Within r²SCAN, the 119Sn Mössbauer spectrum of CaInPtSn (Cmc2₁, orthorhombic) is found to have an isomeric shift of Sn referred to CaSnO₃ or SnO₂ of 1.80 mm/s, a Sn Mössbauer ΔEQ of -0.78 mm/s, a Vzz at the Sn nucleus of 9.41 ×10²¹ V/m² and an EFG asymmetry (Sn) of 0.19.